DFT results

According to r2SCAN+rVV10, a cubic NbC(100)/cubic TaC(100) junction has an interface separation energy of 3.77 J/m2, a shortest film–substrate distance of 2.23 angstrom and a work function difference (NbC minus TaC) of 0.0890 eV. According to r2SCAN+rVV10, P4/nmm BiOCl(001) on Fm-3m NaCl(100) has an interface separation energy of 0.395 J/m2, a shortest film–substrate distance of 2.75 angstrom and an interface dipole potential step ΔV of 0.541 eV.